Formula; Space group; Functional; Density of states within about 0.2 eV of the Fermi level [states/eV per atom]; Spin polarisation near the Fermi level [%]; Largest spin moment on one atom [μB]
Mn4NbTa; F-43m; WC; 1.558; -8.06; 0.355